Calculated properties

Calculations on the (Be_Al + Hf_Al) complex in 2H-AlN (charge -1, spin 1/2, about C1 symmetry, nucleus: Al with 4 N at 1.87 to 1.90 Å, 5.36 Å from the atom with the most spin) with r2SCAN on HSE06 geometries yield a quadrupole coupling constant C_Q(²⁷Al) of 2.38 MHz and a spin-up minus spin-down electron count in the atom's Voronoi cell of 0.007 electrons.

With PBEsol on HSE06 geometries, we obtain for the (C_O + Cu_i) complex in α-Al2O3 (charge 0, spin 1/2, about C1 symmetry, nucleus: Al with 5 O at 1.84 to 2.12 Å, 1 C at 1.93 Å and 1 Cu at 2.21 Å, 2.21 Å from the atom with the most spin) a quadrupole coupling constant C_Q(²⁷Al) of -16.2 MHz and a spin-up minus spin-down electron count in the atom's Voronoi cell of 0.011 electrons.